First-principles data

At the transition-state theory on optB88-vdW//r2SCAN+rVV10 level, the reaction O-H* + Ru(cymene)(chd) → O-Ru(chd)(cymene·H)* (Ru(cymene)(chd) = (1,3-cyclohexadiene)(p-cymene)ruthenium) on beta-Si₃N₄ (0001) with 6.0 OH and 6.0 NH groups per nm² (1.50 nm² cell, gas at 10 Pa) (remark: r2SCAN+rVV10 missed its lab check on sticking probabilities; a lower path may exist; the saddle may be that of another motion; the slab has a lower form; with estimated vibrations) shows a log k (base 10, k in s⁻¹) for the surface reaction from the adsorbed state at 250 °C of -0.9.
At the transition-state theory on HSE06-D3(BJ)//r2SCAN+rVV10 level, the reaction [C5H7O2]* + Ru(EtCp)2 → EtCp* + [C5H7O2]Ru(EtCp)* (Ru(EtCp)2 = bis(ethylcyclopentadienyl)ruthenium) at a full inhibitor layer of acetylacetone (enol) (bound by Hacac + OH* → C5H7O2* + H2O; 3.1 per nm²) on a-Ta₂O₅ slab with 4.7 surface OH per nm² (1.27 nm² cell, gas at 10 Pa) (remark: not checked against measurements; a higher saddle may lie on the way; crowded by its periodic images; from a constrained structure, not a true saddle; one patch of a glass that a learned potential made; the constraint may raise the top; the slab has a lower form; with estimated vibrations) shows a log k (base 10, k in s⁻¹) for the surface reaction from the adsorbed state at 250 °C of -32.3.
At the transition-state theory on rev-vdW-DF2//r2SCAN+rVV10 level, the reaction [C4H9N]H* + Hf(NMe2)4 → [C4H9N]Hf(NMe2)3* + HNMe2 (Hf(NMe2)4 = tetrakis(dimethylamido)hafnium) at a full inhibitor layer of butylamine (bound by BuNH2 + OH* → C4H10N* + H2O; 4.2 per nm²) on a-HfO₂ slab with 6.7 surface OH per nm² (1.19 nm² cell, gas at 10 Pa) (remark: not checked against measurements; one patch of a glass that a learned potential made; with estimated vibrations) shows a log k (base 10, k in s⁻¹) for the surface reaction from the adsorbed state at 250 °C of -16.6.
At the transition-state theory on rev-vdW-DF2//r2SCAN+rVV10 level, the reaction [S]* + AlCl3 → Cl* + [S]AlCl2* at a full inhibitor layer of butanethiol (bound by BuSH → C4H9* + S* + ½ H2; 2.7 per nm²) on bare W(110) slab (1.48 nm² cell, gas at 10 Pa) (remark: not checked against measurements; an unconfirmed saddle; with estimated vibrations) shows a log k (base 10, k in s⁻¹) for the surface reaction from the adsorbed state at 250 °C of -1.5.